Calculated properties

With HSE06-D3(BJ)//r²SCAN+rVV10, we obtain for the reaction Hf(NMe2)4 → Hf(NMe2)3* + NMe2* (Hf(NMe2)4 = tetrakis(dimethylamido)hafnium) at a full inhibitor layer of (dimethylamino)trimethylsilane (bound by SiMe3(NMe2) + H* → SiC3H9* + C2H7N; 3.1 per nm²), less one molecule per cell, on hydroxylated monoclinic HfO2(-111), with 2.3 terminal OH and 2.3 bridging OH per nm² (1.31 nm² cell) (remark: not checked against measurements; other bonds change too; the reference layer relaxed to a lower form) a ΔEr for forming the adsorbed products from the non-interacting reactants of -0.60 eV.

Calculations on tricarbonyl(trimethylenemethane)ruthenium adsorbed on a full inhibitor layer of benzoic acid (bound by PhCOOH + OH* → C7H5O2* + H2O; 3.4 per nm²), less one molecule per cell, on amorphous SiO2 with 4.1×10¹⁴ OH/cm² (supercell area of 1.45 nm²) with optB88-vdW//r²SCAN+rVV10 (remark: not checked against measurements; one patch of a glass that a learned potential made; the slab has a lower form) yield a ΔE_ads for the molecularly adsorbed state (negative = stable) of -1.08 eV.

Calculations on the reaction [C4H9S]* + SiH3(NiPr2) → NiPr2* + [C4H9S]SiH3 (SiH3(NiPr2) = (diisopropylamino)silane) at a full inhibitor layer of butanethiol (bound by BuSH → C4H9S* + ½ H2; 6.1 per nm²), less one molecule per cell, on bare W(110) (1.48 nm² cell) with r²SCAN+rVV10 (remark: not checked against measurements; from a constrained structure, not a true saddle; the reference layer relaxed to a lower form) yield a transition-state energy relative to the separated reactants of 2.40 eV and a transition-state energy relative to the adsorbed state of 2.89 eV.

Calculations on tris(methylcyclopentadienyl)yttrium adsorbed on clean (100)-oriented TiN surface (supercell area of 1.16 nm²) with transition-state theory on optB88-vdW//r²SCAN+rVV10 (remark: not checked against measurements) yield an Ea(molecular desorption, 250 °C) in the Arrhenius rate law of 1.08 eV, a log10[k_des,mol (s⁻¹)] at 150 °C of 5.1, a log10[k_des,mol (s⁻¹)] at 250 °C of 7.6, a log10[k_des,mol (s⁻¹)] at 350 °C of 9.2 and a log10[k_des,mol (s⁻¹)] at 450 °C of 10.4.

With transition-state theory on r²SCAN+rVV10, we obtain for the reaction Ir(MeCp)(chd) → Ir(MeCp)* + chd* (Ir(MeCp)(chd) = (1,3-cyclohexadiene)(methylcyclopentadienyl)iridium) on clean Cu(111) surface (0.88 nm² surface unit cell, gas-phase pressure of 10 Pa) (remark: this method missed its lab check on sticking probabilities; a by-product's leaving isn't counted; the product can fall back, so it assumes a further step that takes 1 s; with estimated vibrations) a log10 of the net turnover frequency in s⁻¹ at 150 °C, neglecting competing reactions of -2.0, a log10 of the net turnover frequency in s⁻¹ at 250 °C, neglecting competing reactions of -2.3, a log10 of the net turnover frequency in s⁻¹ at 350 °C, neglecting competing reactions of -3.6 and a log10 of the net turnover frequency in s⁻¹ at 450 °C, neglecting competing reactions of -4.7.

With transition-state theory on r²SCAN+rVV10, we obtain for the reaction Hf(MeCp)2Me(OMe) → C14H19HfO* + H* (by C-H scission; Hf(MeCp)2Me(OMe) = methoxo(methyl)bis(methylcyclopentadienyl)hafnium) on clean Ru(0001) surface (1.01 nm² surface unit cell, gas-phase pressure of 10 Pa) (remark: this method missed its lab check on sticking probabilities; crowded by its periodic images; other bonds change too; the adsorbed molecule has a nearly broken bond) a log10 of the net turnover frequency in s⁻¹ at 150 °C, neglecting competing reactions of 4.1, a log10 of the net turnover frequency in s⁻¹ at 250 °C, neglecting competing reactions of 4.1, a log10 of the net turnover frequency in s⁻¹ at 350 °C, neglecting competing reactions of 4.0 and a log10 of the net turnover frequency in s⁻¹ at 450 °C, neglecting competing reactions of 4.0.